1. PbRa3Se4 in No. 65: r²SCAN+rVV10 E_f -1.8 eV/atom
2. PbFe2F8 in I-42m: r²SCAN+U E_f -2.6 eV/atom
3. Ca2Zn4GaAl3 in P-4m2: DFT (r2SCAN) E_f -0.3 eV/atom
4. Pd4Ga3 in R-3: DFT (r2SCAN) E_f -0.6 eV/atom
5. AcKTe2O8 in No. 12: DFT (r2SCAN) E_f -1.8 eV/atom
6. IrCd2Li3O6 in No. 12: DFT (r2SCAN) E_f -1.5 eV/atom
7. Mg3(TeO3)2Cl2 in C2/m: r²SCAN+rVV10 E_f -2.0 eV/atom
8. Mg2PdAu4Zn in P4/mmm: DFT (r2SCAN) E_f -0.5 eV/atom